Calculated properties

| Crystal | Space group | Case | Theory | Remark | E$_{vac}$ − E$_{VBM}$ [eV] |
|---|---|---|---|---|---|
| perovskite SrHfS3 | Pnma | (100) surface, 7.0 Å film | DFT (r2SCAN) | - | 6.23 |
| Pt3 S2 Se4 | - | ultrathin sheet | HSEsol | - | 6.34 |
| BaCaCdAs2 | Cmc21 | (010) surface, 8.8 Å film | BLYP | - | 2.28 |
| Sn2Ge3S2Se3 | Cm | (010) surface, 7.9 Å film | DFT (PBEsol) | - | 4.72 |
| Lu2 O5 Zr1(010) surface | No. 63 | 10.9 Å film | hybrid DFT (HSE06) | - | 7.34 |
| Ag2 Ba1 S2 Si1 Te2(100) surface | No. 5 | 7.1 Å film | DFT (PBEsol) | - | 5.35 |
| Ag1 Cl6 Cr1 Tl2(010) surface | No. 12 | 6.9 Å film | HISS | - | 8.02 |
| Ag1 O4 V1 Zn1(100) surface | No. 82 | 12.6 Å film | hybrid DFT (HSE06) | - | 7.95 |
| Ni1 S2 | No. 14 | ultrathin sheet, 4 layers | HISS | - | 6.29 |
| F6 Re1 Zn1(11$\bar{2}$0) surface | No. 148 | 10.3 Å film | HISS | - | 8.14 |
| Ba2 N3 Nb1(001) surface | No. 15 | 6.6 Å film | r²SCAN+D3(BJ) | - | 3.52 |
| KGaH2 | Cmcm | (001) surface, 13.5 Å film | DFT (PBEsol) | - | 2.82 |
| NaLi2Sb | Fm-3m | (110) surface, 21.5 Å film | HISS+SOC | - | 3.95 |
| F6 K3 La1(010) surface | No. 12 | 13.3 Å film | hybrid DFT (HSE06) | - | 8.67 |
| Bi2 Ca1 O4(001) surface | No. 12 | 6.1 Å film | DFT (PBEsol) | - | 5.52 |
| Cd1 I2 | No. 164 | ultrathin sheet, 2 layers | HSE06+D3 | - | 7.00 |
| Mg2 O4 Si1(010) surface | No. 70 | 4.7 Å film | DFT (r2SCAN) | - | 7.52 |
| Al1 As3 In2(010) surface | No. 44 | 18.9 Å film | HSE06@PBE | - | 5.26 |
| Cs2 Pd1 Te2(010) surface | No. 71 | 16.4 Å film | DFT (LDA) | - | 3.71 |
| Ag2 F5 H2(100) surface | No. 71 | 7.1 Å film | DFT (PBEsol) | - | 7.16 |
| Eu1 F1 Sb1 Zn1 | - | thin film exposing the (100) face, about 8 Å thick, with Bi for the outermost Sb | hybrid DFT (HSE06) | - | 3.28 |
| P1 S1 Y1 Zn1 | - | ultrathin sheet | HISS | - | 7.02 |
| ordered Cs$_{0.5}$Rb$_{0.5}$HCl$_{2}$(100) surface | No. 97 | 14.3 Å film | DFT (r2SCAN) | - | 7.20 |
| K4OBr2 | I4/mmm | (100) surface, 10.2 Å film | r²SCAN+D4 | - | 2.66 |
| Al1 Co1 Cu1 Ta1(110) surface | No. 216 | 4.2 Å film | hybrid DFT (HSE06) | - | 4.74 |
| alpha-cristobalite GeO$_{2}$(100) surface | No. 92 | 7.5 Å film | r²SCAN+rVV10 | - | 7.67 |
| Cr1 I1 Se1 | No. 59 | ultrathin sheet, 1 layer | r²SCAN+rVV10 | - | 5.89 |
| ordered Ga$_{0.4}$Al$_{0.6}$As$_{0.2}$Sb$_{0.8}$(010) surface | No. 8 | 4.3 Å film | DFT (PBEsol) | - | 5.12 |
| Au1 Br6 Cs2 Cu1(100) surface | No. 139 | 11.3 Å film | DFT (PBEsol) | - | 5.79 |
| AlSCl | - | sheet | DFT (r2SCAN) | doubtful | 8.20 |
| Cd3ZnS4 | R3m | (11-20) surface, 6.0 Å film | hybrid DFT (HSE06) | - | 6.51 |
| F6 K2 Na1 Rh1(110) surface | No. 225 | 8.9 Å film | DFT (PBEsol) | - | 5.00 |